formula; symmetry; system; method; remark; energy relative to the Pm order with 62% unlike pairs [meV/atom]
In2Ga2P2SbAs; Pm, no. 6; Pm ordering, 46% unlike pairs; PBE0; doubtful: it includes the strain energy of another functional's geometry; 21.66